Relaxed structures from a DFT study of these cases:
- a 2-atom Bi cluster on bare InP(110)
- a single Bi adatom on bare InP(110)
- a 3-atom Bi cluster on bare InP(110)
- a 4-atom Bi cluster on bare InP(110)
- a 5-atom Bi cluster on bare InP(110)
- a 6-atom Bi cluster on bare InP(110)

They can include metastable forms and reference structures, such as a clean host or a free molecule. Learned potentials proposed many of the starting structures, and made any amorphous part.

A slab (Bi3In30P30, net moment 1 μB), relaxed in r2SCAN+rVV10 with the first 24 atoms held:
63
Lattice="12.4857 0 0 0 11.7716 0 0 0 27.3" pbc="T T F"
P 2.081 1.657 2.001
P 6.243 1.657 2.001
P 10.405 1.657 2.001
P 2.081 7.543 2.001
P 6.243 7.543 2.001
P 10.405 7.543 2.001
In 0 0.414 2.651
In 4.162 0.414 2.651
In 8.324 0.414 2.651
In 0 6.3 2.651
In 4.162 6.3 2.651
In 8.324 6.3 2.651
In 2.081 2.927 4.232
In 6.243 2.927 4.232
In 10.405 2.927 4.232
In 2.081 8.813 4.232
In 6.243 8.813 4.232
In 10.405 8.813 4.232
P 0 4.406 4.312
P 4.162 4.406 4.312
P 8.324 4.406 4.312
P 0 10.292 4.312
P 4.162 10.292 4.312
P 8.324 10.292 4.312
P 2.073 7.327 6.342
In 8.338 0.017 6.404
In 12.475 0.03 6.407
In 4.179 0.061 6.372
P 2.075 1.534 6.4
P 6.264 1.53 6.402
P 10.411 1.54 6.41
In 8.304 5.823 6.426
In 4.192 5.889 6.381
In 12.45 5.88 6.398
P 6.268 7.37 6.374
P 10.362 7.353 6.377
In 2.098 8.884 8.348
P 4.187 10.286 8.351
P 12.459 10.266 8.422
In 2.087 3.008 8.518
P 8.295 4.346 8.53
P 4.207 4.408 8.476
P 12.483 4.476 8.549
In 6.257 8.834 8.481
In 10.39 8.817 8.482
P 8.327 10.319 8.495
In 10.421 2.887 8.624
In 6.202 2.791 8.661
In 4.349 6.3 10.089
In 8.362 6.293 10.12
In 8.267 0.413 10.235
In 12.427 6.405 10.178
P 2.034 1.318 10.379
In 4.126 11.575 10.544
In 12.315 11.734 10.506
P 2.211 7.57 10.595
P 10.388 1.608 10.809
P 6.323 7.622 10.782
P 10.377 7.648 10.807
P 6.084 1.467 10.855
Bi 3.117 9.412 12.4
Bi 1.723 1.818 12.927
Bi 0.562 10.803 13.18

A slab (Bi3In30P30, net moment 1 μB), relaxed in r2SCAN+rVV10 with the first 24 atoms held:
63
Lattice="12.4857 0 0 0 11.7716 0 0 0 27.3" pbc="T T F"
P 2.081 1.657 2.001
P 6.243 1.657 2.001
P 10.405 1.657 2.001
P 2.081 7.543 2.001
P 6.243 7.543 2.001
P 10.405 7.543 2.001
In 0 0.414 2.651
In 4.162 0.414 2.651
In 8.324 0.414 2.651
In 0 6.3 2.651
In 4.162 6.3 2.651
In 8.324 6.3 2.651
In 2.081 2.927 4.232
In 6.243 2.927 4.232
In 10.405 2.927 4.232
In 2.081 8.813 4.232
In 6.243 8.813 4.232
In 10.405 8.813 4.232
P 0 4.406 4.312
P 4.162 4.406 4.312
P 8.324 4.406 4.312
P 0 10.292 4.312
P 4.162 10.292 4.312
P 8.324 10.292 4.312
P 2.074 1.441 6.322
P 6.259 1.442 6.344
In 4.186 5.993 6.333
P 10.421 1.481 6.407
In 8.335 5.86 6.424
In 12.427 5.942 6.373
P 2.052 7.396 6.387
P 6.296 7.416 6.391
P 10.358 7.441 6.419
In 4.17 11.74 6.417
In 8.353 11.737 6.427
In 12.475 11.716 6.454
In 2.099 3.187 8.15
In 6.175 2.952 8.374
P 4.205 4.513 8.359
P 4.163 10.193 8.437
P 8.326 4.353 8.514
P 12.427 4.459 8.452
P 0.054 10.242 8.547
In 10.427 2.865 8.577
In 2.126 8.659 8.643
In 6.236 8.723 8.62
In 10.406 8.842 8.612
P 8.28 10.334 8.579
P 2.035 1.64 10.163
In 0.065 6.293 10.204
In 8.347 6.282 10.171
In 8.349 0.462 10.27
In 4.01 11.753 10.396
In 12.438 0.139 10.474
P 6.014 1.589 10.579
In 4.312 5.8 10.568
P 6.258 7.47 10.823
P 10.439 7.513 10.808
P 10.437 1.683 10.885
P 2.226 7.352 10.858
Bi 5.196 3.433 12.363
Bi 2.261 2.618 12.559
Bi 2.119 11.32 12.609

A slab (Bi3In30P30, net moment 1 μB), relaxed in r2SCAN+rVV10 with the first 24 atoms held:
63
Lattice="12.4857 0 0 0 11.7716 0 0 0 27.3" pbc="T T F"
P 2.081 1.657 2.001
P 6.243 1.657 2.001
P 10.405 1.657 2.001
P 2.081 7.543 2.001
P 6.243 7.543 2.001
P 10.405 7.543 2.001
In 0 0.414 2.651
In 4.162 0.414 2.651
In 8.324 0.414 2.651
In 0 6.3 2.651
In 4.162 6.3 2.651
In 8.324 6.3 2.651
In 2.081 2.927 4.232
In 6.243 2.927 4.232
In 10.405 2.927 4.232
In 2.081 8.813 4.232
In 6.243 8.813 4.232
In 10.405 8.813 4.232
P 0 4.406 4.312
P 4.162 4.406 4.312
P 8.324 4.406 4.312
P 0 10.292 4.312
P 4.162 10.292 4.312
P 8.324 10.292 4.312
P 10.408 7.336 6.313
In 0.039 0.044 6.37
In 8.292 0.046 6.369
P 2.117 1.52 6.397
P 6.211 1.518 6.395
P 10.409 1.498 6.389
In 0.035 5.881 6.411
In 4.165 5.874 6.414
In 8.295 5.88 6.411
P 2.094 7.39 6.4
P 6.237 7.389 6.399
In 4.163 11.737 6.423
In 10.406 8.973 8.233
P 0.05 10.316 8.44
P 8.276 10.315 8.436
In 10.407 2.931 8.532
P 4.162 4.406 8.514
P 8.325 4.409 8.481
P 12.481 4.423 8.491
P 4.164 10.226 8.505
In 2.067 2.931 8.563
In 6.252 2.923 8.562
In 2.062 8.734 8.602
In 6.264 8.733 8.602
In 4.162 0.382 10.13
In 0.002 0.389 10.155
In 8.325 0.384 10.156
In 4.161 6.279 10.219
P 10.396 7.53 10.305
In 0.033 6.037 10.477
In 8.283 6.022 10.462
P 2.086 1.634 10.79
P 6.241 1.633 10.791
P 10.406 1.646 10.772
P 2.062 7.506 10.861
P 6.264 7.502 10.859
Bi 10.326 9.232 12.246
Bi 10.396 4.872 12.345
Bi 10.328 7.186 14.224

A slab (Bi3In30P30, net moment 1 μB), relaxed in r2SCAN+rVV10 with the first 24 atoms held:
63
Lattice="12.4857 0 0 0 11.7716 0 0 0 27.3" pbc="T T F"
P 2.081 1.657 2.001
P 6.243 1.657 2.001
P 10.405 1.657 2.001
P 2.081 7.543 2.001
P 6.243 7.543 2.001
P 10.405 7.543 2.001
In 0 0.414 2.651
In 4.162 0.414 2.651
In 8.324 0.414 2.651
In 0 6.3 2.651
In 4.162 6.3 2.651
In 8.324 6.3 2.651
In 2.081 2.927 4.232
In 6.243 2.927 4.232
In 10.405 2.927 4.232
In 2.081 8.813 4.232
In 6.243 8.813 4.232
In 10.405 8.813 4.232
P 0 4.406 4.312
P 4.162 4.406 4.312
P 8.324 4.406 4.312
P 0 10.292 4.312
P 4.162 10.292 4.312
P 8.324 10.292 4.312
P 6.233 7.328 6.342
In 0.015 0.017 6.404
In 4.152 0.032 6.405
In 8.339 0.061 6.372
P 2.087 1.54 6.409
P 6.237 1.535 6.402
P 10.426 1.527 6.4
In 12.464 5.825 6.425
In 4.125 5.88 6.398
In 8.35 5.89 6.378
P 2.037 7.354 6.378
P 10.427 7.37 6.375
In 6.262 8.884 8.349
P 4.136 10.265 8.417
P 8.349 10.286 8.351
In 6.246 3.01 8.523
P 12.455 4.349 8.53
P 8.369 4.406 8.471
P 4.157 4.478 8.549
In 2.065 8.818 8.483
In 10.42 8.836 8.482
P 0.004 10.319 8.495
In 2.094 2.89 8.623
In 10.365 2.79 8.657
In 0.043 6.296 10.12
In 8.52 6.295 10.084
In 12.433 0.418 10.234
In 4.111 6.405 10.182
P 6.195 1.319 10.383
In 8.289 11.578 10.544
In 3.992 11.733 10.496
P 6.379 7.566 10.594
P 2.068 1.608 10.807
P 2.058 7.648 10.807
P 10.486 7.622 10.781
P 10.249 1.469 10.852
Bi 7.275 9.412 12.399
Bi 5.902 1.797 12.939
Bi 4.709 10.795 13.171

A slab (Bi3In30P30, net moment 1 μB), relaxed in PBEsol with the first 24 atoms held:
63
Lattice="12.4857 0 0 0 11.7716 0 0 0 27.3" pbc="T T F"
P 2.081 1.657 2.001
P 6.243 1.657 2.001
P 10.405 1.657 2.001
P 2.081 7.543 2.001
P 6.243 7.543 2.001
P 10.405 7.543 2.001
In 0 0.414 2.651
In 4.162 0.414 2.651
In 8.324 0.414 2.651
In 0 6.3 2.651
In 4.162 6.3 2.651
In 8.324 6.3 2.651
In 2.081 2.927 4.232
In 6.243 2.927 4.232
In 10.405 2.927 4.232
In 2.081 8.813 4.232
In 6.243 8.813 4.232
In 10.405 8.813 4.232
P 0 4.406 4.312
P 4.162 4.406 4.312
P 8.324 4.406 4.312
P 0 10.292 4.312
P 4.162 10.292 4.312
P 8.324 10.292 4.312
P 2.072 7.328 6.333
In 8.338 0.023 6.396
In 12.474 0.037 6.397
In 4.178 0.069 6.36
P 2.075 1.537 6.397
P 6.265 1.531 6.395
P 10.41 1.545 6.406
In 8.305 5.83 6.418
In 4.192 5.896 6.371
In 12.449 5.886 6.389
P 6.268 7.372 6.368
P 10.362 7.356 6.369
In 2.098 8.886 8.332
P 4.184 10.29 8.334
P 12.459 10.267 8.406
In 2.087 3.014 8.511
P 4.21 4.407 8.457
P 8.295 4.353 8.52
P 12.481 4.476 8.531
In 6.254 8.84 8.465
In 10.389 8.821 8.465
P 8.326 10.32 8.481
In 6.208 2.797 8.646
In 10.418 2.892 8.616
In 4.353 6.315 10.048
In 8.352 6.317 10.086
In 12.42 6.419 10.142
In 8.27 0.431 10.196
P 2.035 1.309 10.358
In 4.135 11.584 10.518
In 12.316 11.739 10.479
P 2.211 7.572 10.569
P 6.088 1.475 10.838
P 10.394 1.61 10.8
P 6.312 7.643 10.767
P 10.371 7.661 10.786
Bi 3.123 9.412 12.347
Bi 1.723 1.763 12.905
Bi 0.57 10.776 13.141

A slab (Bi3In30P30, net moment 1 μB), relaxed in rev-vdW-DF2 with the first 24 atoms held:
63
Lattice="12.4857 0 0 0 11.7716 0 0 0 27.3" pbc="T T F"
P 2.081 1.657 2.001
P 6.243 1.657 2.001
P 10.405 1.657 2.001
P 2.081 7.543 2.001
P 6.243 7.543 2.001
P 10.405 7.543 2.001
In 0 0.414 2.651
In 4.162 0.414 2.651
In 8.324 0.414 2.651
In 0 6.3 2.651
In 4.162 6.3 2.651
In 8.324 6.3 2.651
In 2.081 2.927 4.232
In 6.243 2.927 4.232
In 10.405 2.927 4.232
In 2.081 8.813 4.232
In 6.243 8.813 4.232
In 10.405 8.813 4.232
P 0 4.406 4.312
P 4.162 4.406 4.312
P 8.324 4.406 4.312
P 0 10.292 4.312
P 4.162 10.292 4.312
P 8.324 10.292 4.312
In 8.338 0.006 6.438
In 12.473 0.021 6.439
In 4.177 0.051 6.404
P 2.074 1.542 6.43
P 6.265 1.534 6.43
P 10.409 1.547 6.438
In 4.194 5.886 6.408
In 12.45 5.876 6.428
P 2.074 7.338 6.372
P 6.27 7.382 6.404
P 10.361 7.363 6.406
In 8.304 5.818 6.455
In 2.102 8.871 8.414
P 4.187 10.301 8.425
P 4.215 4.404 8.519
In 6.254 8.82 8.546
In 10.39 8.798 8.547
P 12.458 10.271 8.486
In 2.087 2.996 8.584
P 8.295 4.351 8.582
P 12.478 4.477 8.598
P 8.327 10.323 8.56
In 6.208 2.771 8.723
In 10.419 2.87 8.686
In 4.36 6.274 10.187
In 8.359 6.283 10.222
In 8.27 0.412 10.342
In 12.416 6.38 10.293
P 2.034 1.314 10.477
In 12.309 11.72 10.606
P 2.214 7.566 10.689
In 4.138 11.565 10.656
P 10.397 1.637 10.921
P 6.318 7.645 10.893
P 10.372 7.672 10.92
P 6.081 1.498 10.972
Bi 3.127 9.396 12.521
Bi 1.702 1.856 13.029
Bi 0.562 10.816 13.31

A slab (Bi3In30P30, net moment 1 μB), relaxed in PBEsol with the first 24 atoms held:
63
Lattice="12.4857 0 0 0 11.7716 0 0 0 27.3" pbc="T T F"
P 2.081 1.657 2.001
P 6.243 1.657 2.001
P 10.405 1.657 2.001
P 2.081 7.543 2.001
P 6.243 7.543 2.001
P 10.405 7.543 2.001
In 0 0.414 2.651
In 4.162 0.414 2.651
In 8.324 0.414 2.651
In 0 6.3 2.651
In 4.162 6.3 2.651
In 8.324 6.3 2.651
In 2.081 2.927 4.232
In 6.243 2.927 4.232
In 10.405 2.927 4.232
In 2.081 8.813 4.232
In 6.243 8.813 4.232
In 10.405 8.813 4.232
P 0 4.406 4.312
P 4.162 4.406 4.312
P 8.324 4.406 4.312
P 0 10.292 4.312
P 4.162 10.292 4.312
P 8.324 10.292 4.312
P 10.404 7.339 6.309
In 0.035 0.051 6.363
In 8.288 0.051 6.363
P 2.116 1.52 6.386
P 6.206 1.519 6.385
P 10.404 1.5 6.383
In 0.03 5.887 6.402
In 4.161 5.882 6.406
In 8.292 5.888 6.401
P 2.089 7.393 6.393
P 6.233 7.393 6.392
In 4.161 11.741 6.415
In 10.405 8.98 8.229
P 0.048 10.321 8.428
P 8.276 10.32 8.427
In 2.068 2.929 8.544
In 6.255 2.926 8.544
In 10.403 2.937 8.52
P 4.162 4.402 8.494
P 8.324 4.414 8.465
P 12.483 4.415 8.468
P 4.162 10.222 8.487
In 2.059 8.736 8.591
In 6.265 8.736 8.591
In 4.162 0.393 10.087
In 8.329 0.401 10.135
In 12.482 0.405 10.133
In 4.163 6.288 10.18
P 10.403 7.518 10.286
In 0.042 6.027 10.448
In 8.284 6.022 10.447
P 2.089 1.641 10.766
P 6.236 1.639 10.767
P 10.405 1.673 10.772
P 2.063 7.503 10.84
P 6.265 7.502 10.839
Bi 10.385 9.211 12.223
Bi 10.405 4.865 12.272
Bi 10.385 7.147 14.173

A slab (Bi3In30P30, net moment 1 μB), relaxed in rev-vdW-DF2 with the first 24 atoms held:
63
Lattice="12.4857 0 0 0 11.7716 0 0 0 27.3" pbc="T T F"
P 2.081 1.657 2.001
P 6.243 1.657 2.001
P 10.405 1.657 2.001
P 2.081 7.543 2.001
P 6.243 7.543 2.001
P 10.405 7.543 2.001
In 0 0.414 2.651
In 4.162 0.414 2.651
In 8.324 0.414 2.651
In 0 6.3 2.651
In 4.162 6.3 2.651
In 8.324 6.3 2.651
In 2.081 2.927 4.232
In 6.243 2.927 4.232
In 10.405 2.927 4.232
In 2.081 8.813 4.232
In 6.243 8.813 4.232
In 10.405 8.813 4.232
P 0 4.406 4.312
P 4.162 4.406 4.312
P 8.324 4.406 4.312
P 0 10.292 4.312
P 4.162 10.292 4.312
P 8.324 10.292 4.312
P 10.405 7.341 6.341
In 0.037 0.04 6.4
In 8.288 0.04 6.4
P 2.116 1.53 6.426
P 6.207 1.528 6.425
P 10.406 1.507 6.418
In 0.034 5.872 6.442
In 4.163 5.868 6.445
In 8.29 5.872 6.442
P 2.091 7.399 6.43
P 6.234 7.399 6.429
In 4.162 11.731 6.453
In 10.405 8.96 8.295
P 8.325 4.42 8.543
P 12.481 4.426 8.549
P 0.052 10.323 8.496
P 8.273 10.323 8.494
In 2.066 2.913 8.627
In 6.255 2.908 8.627
In 10.405 2.917 8.596
P 4.162 4.409 8.569
P 4.163 10.23 8.559
In 2.062 8.718 8.668
In 6.263 8.717 8.668
In 4.162 0.373 10.232
In 0.003 0.377 10.267
In 8.323 0.372 10.269
In 4.163 6.27 10.32
P 10.401 7.537 10.406
In 0.044 6.016 10.581
In 8.28 6.008 10.573
P 2.086 1.661 10.904
P 6.239 1.658 10.905
P 10.405 1.674 10.886
P 2.062 7.531 10.971
P 6.266 7.528 10.969
Bi 10.365 9.25 12.365
Bi 10.401 4.848 12.457
Bi 10.362 7.182 14.352

A slab (Bi4In30P30), relaxed in r2SCAN+rVV10 with the first 24 atoms held:
64
Lattice="12.4857 0 0 0 11.7716 0 0 0 27.3" pbc="T T F"
P 2.081 1.657 2.001
P 6.243 1.657 2.001
P 10.405 1.657 2.001
P 2.081 7.543 2.001
P 6.243 7.543 2.001
P 10.405 7.543 2.001
In 0 0.414 2.651
In 4.162 0.414 2.651
In 8.324 0.414 2.651
In 0 6.3 2.651
In 4.162 6.3 2.651
In 8.324 6.3 2.651
In 2.081 2.927 4.232
In 6.243 2.927 4.232
In 10.405 2.927 4.232
In 2.081 8.813 4.232
In 6.243 8.813 4.232
In 10.405 8.813 4.232
P 0 4.406 4.312
P 4.162 4.406 4.312
P 8.324 4.406 4.312
P 0 10.292 4.312
P 4.162 10.292 4.312
P 8.324 10.292 4.312
P 2.063 7.344 6.343
In 4.16 0.007 6.404
In 12.481 0.015 6.4
P 2.081 1.507 6.379
P 6.252 1.485 6.358
P 10.408 1.515 6.414
In 8.358 5.839 6.425
In 4.186 5.939 6.365
In 12.441 5.888 6.395
P 6.301 7.369 6.379
P 10.379 7.405 6.401
In 8.341 11.761 6.422
In 2.099 3.022 8.448
In 6.184 3.014 8.389
P 4.14 4.524 8.447
P 0.017 10.25 8.398
P 4.188 10.2 8.386
P 8.369 4.357 8.535
P 12.463 4.434 8.509
In 2.093 8.766 8.452
In 10.383 8.861 8.535
In 6.228 8.711 8.566
P 8.263 10.335 8.553
In 10.468 2.813 8.65
In 8.326 6.297 10.167
In 12.42 6.343 10.153
In 8.42 0.448 10.269
P 2.082 1.366 10.35
In 4.161 11.639 10.444
P 6.104 1.586 10.517
In 0.039 11.555 10.581
In 4.447 5.764 10.667
P 2.136 7.473 10.701
P 6.262 7.543 10.84
P 10.379 7.607 10.799
P 10.577 1.51 10.886
Bi 5.313 3.326 12.396
Bi 1.135 9.387 12.432
Bi 2.566 2.023 12.847
Bi 3.649 10.931 13.193

A slab (Bi4In30P30), relaxed in r2SCAN+rVV10 with the first 24 atoms held:
64
Lattice="12.4857 0 0 0 11.7716 0 0 0 27.3" pbc="T T F"
P 2.081 1.657 2.001
P 6.243 1.657 2.001
P 10.405 1.657 2.001
P 2.081 7.543 2.001
P 6.243 7.543 2.001
P 10.405 7.543 2.001
In 0 0.414 2.651
In 4.162 0.414 2.651
In 8.324 0.414 2.651
In 0 6.3 2.651
In 4.162 6.3 2.651
In 8.324 6.3 2.651
In 2.081 2.927 4.232
In 6.243 2.927 4.232
In 10.405 2.927 4.232
In 2.081 8.813 4.232
In 6.243 8.813 4.232
In 10.405 8.813 4.232
P 0 4.406 4.312
P 4.162 4.406 4.312
P 8.324 4.406 4.312
P 0 10.292 4.312
P 4.162 10.292 4.312
P 8.324 10.292 4.312
In 4.115 0.078 6.344
P 6.262 7.342 6.298
In 8.392 0.037 6.367
P 2.017 1.516 6.392
P 6.268 1.473 6.363
P 10.446 1.546 6.419
In 4.159 5.887 6.397
In 12.475 5.87 6.418
P 2.078 7.366 6.383
P 10.408 7.383 6.412
In 12.466 11.717 6.443
In 8.351 5.852 6.452
In 6.249 8.997 8.205
P 4.189 4.327 8.382
P 8.392 10.324 8.44
P 4.126 10.358 8.39
In 6.291 2.891 8.498
P 0.017 4.411 8.533
In 2.136 8.782 8.511
P 12.469 10.187 8.545
In 2.102 2.89 8.574
In 10.363 2.975 8.587
P 8.293 4.478 8.593
In 10.35 8.676 8.647
In 0.011 0.38 10.133
In 8.351 0.415 10.133
In 4.179 0.324 10.214
P 6.177 7.573 10.223
In 12.332 6.221 10.289
In 4.398 5.719 10.475
P 2.245 7.178 10.586
P 2.095 1.611 10.808
P 6.258 1.64 10.765
P 10.431 1.645 10.794
In 8.13 5.942 10.781
P 10.279 7.461 10.934
Bi 5.764 9.309 12.097
Bi 6.018 4.642 12.622
Bi 2.823 8.64 12.706
Bi 5.109 7.162 14.107

A slab (Bi4In30P30), relaxed in PBEsol with the first 24 atoms held:
64
Lattice="12.4857 0 0 0 11.7716 0 0 0 27.3" pbc="T T F"
P 2.081 1.657 2.001
P 6.243 1.657 2.001
P 10.405 1.657 2.001
P 2.081 7.543 2.001
P 6.243 7.543 2.001
P 10.405 7.543 2.001
In 0 0.414 2.651
In 4.162 0.414 2.651
In 8.324 0.414 2.651
In 0 6.3 2.651
In 4.162 6.3 2.651
In 8.324 6.3 2.651
In 2.081 2.927 4.232
In 6.243 2.927 4.232
In 10.405 2.927 4.232
In 2.081 8.813 4.232
In 6.243 8.813 4.232
In 10.405 8.813 4.232
P 0 4.406 4.312
P 4.162 4.406 4.312
P 8.324 4.406 4.312
P 0 10.292 4.312
P 4.162 10.292 4.312
P 8.324 10.292 4.312
P 2.062 7.344 6.336
In 4.159 0.013 6.396
In 12.478 0.023 6.389
P 2.079 1.508 6.375
P 6.25 1.486 6.352
P 10.405 1.518 6.407
In 8.358 5.846 6.417
In 4.186 5.944 6.356
In 12.438 5.896 6.386
P 6.299 7.371 6.372
P 10.377 7.409 6.394
In 8.34 11.767 6.414
In 2.097 3.026 8.437
In 6.184 3.017 8.378
P 4.139 4.522 8.431
In 2.09 8.769 8.437
P 4.187 10.197 8.37
P 0.017 10.253 8.38
P 8.369 4.36 8.521
P 12.461 4.435 8.491
In 10.383 8.867 8.521
P 8.259 10.333 8.538
In 10.466 2.817 8.637
In 6.228 8.712 8.554
In 8.332 6.314 10.13
In 12.419 6.357 10.115
In 8.419 0.462 10.233
P 2.077 1.361 10.328
In 4.155 11.643 10.417
P 6.096 1.584 10.497
In 4.449 5.767 10.64
In 0.032 11.563 10.551
P 2.141 7.47 10.676
P 6.265 7.544 10.823
P 10.384 7.62 10.783
P 10.576 1.515 10.868
Bi 5.304 3.324 12.365
Bi 1.129 9.384 12.381
Bi 2.567 2.021 12.819
Bi 3.624 10.933 13.165

A slab (Bi4In30P30), relaxed in rev-vdW-DF2 with the first 24 atoms held:
64
Lattice="12.4857 0 0 0 11.7716 0 0 0 27.3" pbc="T T F"
P 2.081 1.657 2.001
P 6.243 1.657 2.001
P 10.405 1.657 2.001
P 2.081 7.543 2.001
P 6.243 7.543 2.001
P 10.405 7.543 2.001
In 0 0.414 2.651
In 4.162 0.414 2.651
In 8.324 0.414 2.651
In 0 6.3 2.651
In 4.162 6.3 2.651
In 8.324 6.3 2.651
In 2.081 2.927 4.232
In 6.243 2.927 4.232
In 10.405 2.927 4.232
In 2.081 8.813 4.232
In 6.243 8.813 4.232
In 10.405 8.813 4.232
P 0 4.406 4.312
P 4.162 4.406 4.312
P 8.324 4.406 4.312
P 0 10.292 4.312
P 4.162 10.292 4.312
P 8.324 10.292 4.312
In 4.156 0 6.435
In 12.479 0.009 6.43
P 2.078 1.517 6.411
P 6.249 1.491 6.387
P 10.404 1.523 6.445
In 4.185 5.929 6.398
In 12.436 5.882 6.424
P 2.059 7.349 6.372
P 6.3 7.375 6.407
P 10.376 7.414 6.429
In 8.359 5.832 6.456
In 8.34 11.754 6.454
In 6.178 3.006 8.449
P 4.184 10.197 8.443
In 2.103 3.012 8.517
P 4.139 4.539 8.521
In 2.082 8.751 8.513
P 0.015 10.266 8.465
P 8.368 4.365 8.594
P 12.457 4.43 8.556
In 6.227 8.693 8.627
In 10.387 8.848 8.596
P 8.261 10.333 8.608
In 10.46 2.795 8.717
In 12.414 6.321 10.249
In 8.327 6.3 10.267
In 8.424 0.433 10.375
P 2.079 1.355 10.445
In 4.154 11.606 10.543
P 6.091 1.58 10.6
In 0.022 11.539 10.691
In 4.459 5.757 10.784
P 2.142 7.466 10.791
P 6.262 7.58 10.95
P 10.385 7.634 10.911
P 10.58 1.536 11.004
Bi 5.33 3.315 12.514
Bi 1.109 9.357 12.541
Bi 2.549 2.034 12.962
Bi 3.636 10.918 13.319

A slab (Bi4In30P30), relaxed in PBEsol with the first 24 atoms held:
64
Lattice="12.4857 0 0 0 11.7716 0 0 0 27.3" pbc="T T F"
P 2.081 1.657 2.001
P 6.243 1.657 2.001
P 10.405 1.657 2.001
P 2.081 7.543 2.001
P 6.243 7.543 2.001
P 10.405 7.543 2.001
In 0 0.414 2.651
In 4.162 0.414 2.651
In 8.324 0.414 2.651
In 0 6.3 2.651
In 4.162 6.3 2.651
In 8.324 6.3 2.651
In 2.081 2.927 4.232
In 6.243 2.927 4.232
In 10.405 2.927 4.232
In 2.081 8.813 4.232
In 6.243 8.813 4.232
In 10.405 8.813 4.232
P 0 4.406 4.312
P 4.162 4.406 4.312
P 8.324 4.406 4.312
P 0 10.292 4.312
P 4.162 10.292 4.312
P 8.324 10.292 4.312
In 4.114 0.082 6.338
P 6.26 7.343 6.294
In 8.391 0.045 6.359
P 2.016 1.518 6.385
P 6.266 1.474 6.357
P 10.445 1.548 6.41
In 4.156 5.894 6.388
In 8.35 5.858 6.442
In 12.473 5.879 6.409
P 2.075 7.369 6.377
P 10.404 7.385 6.405
In 12.465 11.724 6.433
In 6.248 9.001 8.193
P 4.188 4.325 8.363
P 8.388 10.327 8.426
P 4.128 10.359 8.38
In 6.288 2.89 8.487
P 0.018 4.411 8.514
In 2.135 8.787 8.5
P 12.468 10.187 8.524
In 2.1 2.89 8.562
In 10.364 2.978 8.571
P 8.291 4.474 8.575
In 10.349 8.684 8.632
In 0.009 0.391 10.093
In 8.343 0.432 10.101
In 4.182 0.327 10.197
P 6.177 7.57 10.203
In 12.33 6.235 10.252
In 4.397 5.726 10.441
P 2.246 7.178 10.563
In 8.138 5.954 10.74
P 2.094 1.611 10.789
P 10.429 1.648 10.772
P 6.253 1.66 10.762
P 10.28 7.471 10.913
Bi 5.755 9.305 12.072
Bi 6.038 4.644 12.566
Bi 2.829 8.618 12.688
Bi 5.117 7.141 14.07

A slab (Bi4In30P30), relaxed in rev-vdW-DF2 with the first 24 atoms held:
64
Lattice="12.4857 0 0 0 11.7716 0 0 0 27.3" pbc="T T F"
P 2.081 1.657 2.001
P 6.243 1.657 2.001
P 10.405 1.657 2.001
P 2.081 7.543 2.001
P 6.243 7.543 2.001
P 10.405 7.543 2.001
In 0 0.414 2.651
In 4.162 0.414 2.651
In 8.324 0.414 2.651
In 0 6.3 2.651
In 4.162 6.3 2.651
In 8.324 6.3 2.651
In 2.081 2.927 4.232
In 6.243 2.927 4.232
In 10.405 2.927 4.232
In 2.081 8.813 4.232
In 6.243 8.813 4.232
In 10.405 8.813 4.232
P 0 4.406 4.312
P 4.162 4.406 4.312
P 8.324 4.406 4.312
P 0 10.292 4.312
P 4.162 10.292 4.312
P 8.324 10.292 4.312
P 6.258 7.347 6.328
In 8.393 0.032 6.396
In 4.111 0.072 6.376
P 2.013 1.527 6.423
P 6.267 1.479 6.392
P 10.446 1.556 6.447
In 4.154 5.878 6.428
In 12.471 5.867 6.448
P 2.073 7.375 6.412
P 10.4 7.391 6.444
In 8.348 5.841 6.485
In 12.464 11.712 6.473
In 6.246 8.979 8.272
P 4.19 4.327 8.441
P 8.39 10.329 8.494
P 4.126 10.367 8.45
In 2.1 2.872 8.643
In 6.293 2.869 8.561
In 10.361 2.961 8.649
P 0.017 4.415 8.588
In 2.135 8.772 8.574
P 12.463 10.191 8.596
P 8.29 4.482 8.657
In 10.347 8.662 8.712
In 0.008 0.37 10.235
In 8.352 0.406 10.239
In 4.175 0.301 10.334
P 6.176 7.57 10.323
In 12.324 6.208 10.396
In 4.393 5.698 10.57
P 2.248 7.183 10.683
P 2.092 1.632 10.924
P 6.253 1.662 10.881
P 10.43 1.671 10.908
In 8.141 5.927 10.889
P 10.275 7.493 11.049
Bi 5.783 9.327 12.214
Bi 6.017 4.624 12.736
Bi 2.813 8.659 12.818
Bi 5.104 7.167 14.246

A slab (Bi5In30P30, net moment 1 μB), relaxed in r2SCAN+rVV10 with the first 24 atoms held:
65
Lattice="12.4857 0 0 0 11.7716 0 0 0 27.3" pbc="T T F"
P 2.081 1.657 2.001
P 6.243 1.657 2.001
P 10.405 1.657 2.001
P 2.081 7.543 2.001
P 6.243 7.543 2.001
P 10.405 7.543 2.001
In 0 0.414 2.651
In 4.162 0.414 2.651
In 8.324 0.414 2.651
In 0 6.3 2.651
In 4.162 6.3 2.651
In 8.324 6.3 2.651
In 2.081 2.927 4.232
In 6.243 2.927 4.232
In 10.405 2.927 4.232
In 2.081 8.813 4.232
In 6.243 8.813 4.232
In 10.405 8.813 4.232
P 0 4.406 4.312
P 4.162 4.406 4.312
P 8.324 4.406 4.312
P 0 10.292 4.312
P 4.162 10.292 4.312
P 8.324 10.292 4.312
In 12.467 0.083 6.344
P 10.388 7.314 6.325
In 4.217 0.038 6.372
P 2.109 1.497 6.373
P 6.281 1.548 6.418
P 10.369 1.529 6.392
In 8.295 5.843 6.425
In 0.01 5.859 6.436
In 4.167 5.854 6.439
P 2.09 7.354 6.35
P 6.239 7.366 6.392
In 8.318 11.758 6.414
In 10.45 8.824 8.345
P 12.465 10.328 8.329
In 2.067 8.912 8.366
P 4.208 10.287 8.419
In 2.056 2.903 8.512
P 4.133 4.411 8.539
P 12.472 4.367 8.51
P 8.317 10.259 8.499
In 10.422 2.861 8.597
In 6.238 2.978 8.585
P 8.366 4.45 8.581
In 6.237 8.731 8.569
In 4.257 0.332 10.138
In 8.302 0.407 10.159
In 8.282 6.375 10.258
P 2.128 7.405 10.364
P 1.908 1.218 10.512
P 10.607 7.457 10.519
In 12.12 11.557 10.513
In 0.141 5.806 10.599
In 4.233 5.91 10.629
P 10.379 1.624 10.817
P 6.227 1.672 10.83
P 6.2 7.571 10.852
Bi 11.247 9.315 12.336
Bi 1.641 8.418 12.739
Bi 1.834 2.313 12.891
Bi 3.687 4.618 13.198
Bi 0.79 5.515 13.44
